r²SCAN+rVV10 run on CCPSe (space group #5) finished: net magnetisation M of the isolated layer = 3 μB per formula unit, layer thickness z_max − z_min from atomic coordinates = 3.26 Å, lattice strain on going from bulk to free-standing monolayer = 0.0 %, bulk layer spacing d = 6.65 Å, closest interlayer contact distance = 3.90 Å
r²SCAN+rVV10 run on CrTa2Se6 (space group C2/m) finished: net magnetisation M of the isolated layer = 2.51 μB per formula unit, layer thickness z_max − z_min from atomic coordinates = 3.14 Å, lattice strain on going from bulk to free-standing monolayer = 0.0 %, bulk layer spacing d = 6.35 Å, closest interlayer contact distance = 3.78 Å